Simulation summary

1. single Cu impurity atom in glassy SiOₓ with x = 1.75, charge state q = -1, lowest-energy site per supercell, averaged over supercells: r²SCAN (remark: this method missed its lab check; the glass is a bond-switching model) distance between Cu and the closest atom 1.81 Å